Simulation summary

detailed balance with unit sticking on r2SCAN+rVV10//rev-vdW-DF2 predicts that Ru(C6H6)(chd) adsorbed on Ru(0001) (chd: 1,3-cyclohexadiene) (remark: the same calculation in rev-vdW-DF2 missed its lab check on binding energies) has a log10(k_des/s⁻¹) at 200 °C of -5.2, a log10(k_des/s⁻¹) at 300 °C of -1.3 and a log10(k_des/s⁻¹) at 400 °C of 1.4.
detailed balance with unit sticking on r2SCAN+rVV10//rev-vdW-DF2 gives the MoF6/Mo(110) adsorption system (remark: the same calculation in rev-vdW-DF2 missed its lab check on binding energies; an adsorbed state has a lower form, perhaps behind a barrier) a log10(k_des/s⁻¹) at 200 °C of -20.0, a log10(k_des/s⁻¹) at 300 °C of -13.9 and a log10(k_des/s⁻¹) at 400 °C of -9.7.